Simulation summary

According to HSE, the neutral Ni vacancy (6-fold site) in Ag1 Ni5 Te8 (I-4m2, no. 119) (28-atom cell) has a DOS near E_F (about ±0.4 eV) of 0.485 states/eV per atom.
According to SG4, a neutral Si vacancy in Mg6La2Si3 (P31m) (66-atom cell) has a DOS near E_F (about ±0.4 eV) of 0.294 states/eV per atom.
At the r²SCAN level, a neutral F interstitial in MgNi2O4 (Cmcm) (42-atom cell) shows a DOS near E_F (about ±0.4 eV) of 0.229 states/eV per atom, a cell spin magnetic moment of 13 Bohr magnetons and a highest spin magnetic moment among all atomic sites of 1.185 Bohr magnetons.
At the HSE level, a Hf dopant on a Ti site in Cu1 Ti1 Zr1 (P4/nmm, no. 129) (1 in 8) shows a DOS near E_F (about ±0.4 eV) of 0.507 states/eV per atom.
According to r²SCAN, a Sn dopant on a Sb site in Ca4 In1 Sb1 (P4/mmm, no. 123) (1 in 4) has a DOS near E_F (about ±0.4 eV) of 0.455 states/eV per atom.
According to r²SCAN, N2 W1 Zr1 (P-6m2, no. 187) has a DOS near E_F (about ±0.4 eV) of 0.362 states/eV per atom.
At the r2SCAN+SOC level, the neutral P vacancy in K4 P2 Pt1 (R-3m, no. 166) (28-atom cell) shows a DOS near E_F (about ±0.4 eV) of 0.627 states/eV per atom.
According to r2SCAN+SOC, Ag2 In1 Sc1 (Fm-3m, no. 225) has a DOS near E_F (about ±0.4 eV) of 0.368 states/eV per atom.
At the vdW-DF3-opt1 level, Mg substituting for Ti in 1T-TiSe2 (P-3m1) (1 in 9) shows a DOS near E_F (about ±0.4 eV) of 0.298 states/eV per atom.
According to r²SCAN, tantalum digermanide (P3212, no. 153) has a DOS near E_F (about ±0.4 eV) of 0.301 states/eV per atom.
At the r²SCAN level, Al5 Co1 Cr1 (P4/mmm, no. 123) shows a DOS near E_F (about ±0.4 eV) of 0.373 states/eV per atom, a spin polarization P close to the Fermi level of 3.75 % and a highest spin magnetic moment among all atomic sites of 2.916 Bohr magnetons.
At the r2SCAN+SOC level, neutral C in an interstitial position in Rh4 Si1 Sn1 Zn2 (P4/mmm, no. 123) (32-atom cell) shows a DOS near E_F (about ±0.4 eV) of 0.298 states/eV per atom.
At the HSE level, a neutral Sc self-interstitial in C1 Sc5 Se4 (I4/m, no. 87) (30-atom cell) shows a DOS near E_F (about ±0.4 eV) of 0.363 states/eV per atom.
According to WC, As1 La2 P1 Pd1 Pt1 (Cm, no. 8) has a DOS near E_F (about ±0.4 eV) of 0.385 states/eV per atom.
According to GGA-PBEsol, a neutral Ta vacancy in TaW4Ir5 (P4/mmm) (40-atom cell) has a DOS near E_F (about ±0.4 eV) of 0.592 states/eV per atom.
According to r²SCAN, a neutral N vacancy (next to 6 Cr) in Hf2ZrCr2N5 (R-3m) (40-atom cell) has a DOS near E_F (about ±0.4 eV) of 0.263 states/eV per atom, a spin polarization P close to the Fermi level of -28.57 %, a cell spin magnetic moment of 18.55 Bohr magnetons and a highest spin magnetic moment among all atomic sites of 2.597 Bohr magnetons.
At the GGA-PBEsol level, a Ta dopant on a Mo site (8-fold site) in Mo4 Nb3 W1 (P4/mmm, no. 123) (6.25% Ta) shows a DOS near E_F (about ±0.4 eV) of 0.597 states/eV per atom.
According to BLYP, the neutral Mo vacancy in ordered W0.5Mo0.5Ge2 (Cmmm, no. 65) (36-atom cell) has a DOS near E_F (about ±0.4 eV) of 0.231 states/eV per atom.
According to r2SCAN+rVV10, neutral O in an interstitial position in Ag1 Al3 Au4 Ca2 (P-4m2, no. 115) (30-atom cell) has a DOS near E_F (about ±0.4 eV) of 0.375 states/eV per atom.
At the LDA level, neutral In on the Ag site (6-fold site) in Ag8 In3 Sr3 (C2/m, no. 12) (28-atom cell) shows a DOS near E_F (about ±0.4 eV) of 0.439 states/eV per atom.
According to BEEF-vdW, Na substituting for Cr in rock-salt CrN (Fm-3m) (1 in 16) (remark: not the ground state) has a DOS near E_F (about ±0.4 eV) of 0.814 states/eV per atom, a spin polarization P close to the Fermi level of 58.96 % and a highest spin magnetic moment among all atomic sites of 2.329 Bohr magnetons.
According to rev-vdW-DF2, S9 Ta1 Te1 W4 (R3m, no. 160) has a DOS near E_F (about ±0.4 eV) of 0.163 states/eV per atom.
At the r²SCAN level, Ti2Al3 (P4/m) shows a DOS near E_F (about ±0.4 eV) of 0.562 states/eV per atom.
According to r²SCAN, F6 Pd1 Zn2 (P-31m, no. 162) (remark: doubtful: a missing or small moment may come from starting with too little spin, or none) has a DOS near E_F (about ±0.4 eV) of 0.570 states/eV per atom.
At the GGA-PBEsol level, Au substituting for Ni (site 2 of 5) in TiNi12Sb3 (P4/mmm) (4.17% Au) shows a DOS near E_F (about ±0.4 eV) of 0.711 states/eV per atom.
At the TPSS level, neutral N in an interstitial position in Ag3 Au1 (I4/mmm, no. 139) (32-atom cell) (remark: doubtful) shows a DOS near E_F (about ±0.4 eV) of 0.312 states/eV per atom.
According to r²SCAN, a neutral O interstitial in WMo (R3) (32-atom cell) has a DOS near E_F (about ±0.4 eV) of 0.537 states/eV per atom.
At the PBEsol+U+SOC level, Li6FeCl8 Suzuki phase (remark: doubtful: the average over energy may be far from the value at the Fermi level itself, and can even change the other way) shows a DOS near E_F (about ±0.4 eV) of 0.187 states/eV per atom.
According to rev-vdW-DF2, ZrPt2Se4Te2 (P3m1) has a DOS near E_F (about ±0.4 eV) of 0.279 states/eV per atom.
According to optB86b-vdW, 2H-TaS2 (P63/mmc) has a DOS near E_F (about ±0.4 eV) of 0.644 states/eV per atom.
At the HSE level, a C dopant on a N site (next to 1 Mo and 5 Nb) in Mo1 N4 Nb3 (Amm2, no. 38) (25% C) shows a DOS near E_F (about ±0.4 eV) of 0.084 states/eV per atom.
According to LDA, an Ag dopant on a Pt site (14-fold site) in Ca1 Pt3 Sc2 (P4/mmm, no. 123) (1 in 12) has a DOS near E_F (about ±0.4 eV) of 0.539 states/eV per atom.